First-principles data

the reaction (CH3)2NNH2* → N(CH3)2* + NH2* on Ru(0001) precovered with 1.3 PhEt per nm², 1.59 nm² cell, PhEt: ethylbenzene by harmonic transition-state theory on optB88-vdW//rev-vdW-DF2 (remark: the same calculation in rev-vdW-DF2 missed its lab check on clean surfaces' barriers; any barrier to entering the layer is left out; may be too fast, as any rise to the separated fragments isn't counted) => log10 of the reactive sticking coefficient at 300 °C, neglecting site blocking by the layer 0.0
the reaction HI* → H* + I* on Ir(111) precovered with 2.9 CH2CHCH2 per nm², 1.03 nm² cell by harmonic transition-state theory on RPBE//rev-vdW-DF2 (remark: any barrier to entering the layer is left out; no saddle, as the path falls straight to the products) => log10 of the reactive sticking coefficient at 300 °C, neglecting site blocking by the layer -4.2